PBE+D3(BJ)-ATM run on PtTe2 [P-3m1], (10-10) surface, 3.5 Å film finished: surface energy = 0.5 J/m²
DFT (LDA) run on YVAs4(100) surface [Pmn21], 3.5 Å film finished: surface energy = 1.0 J/m²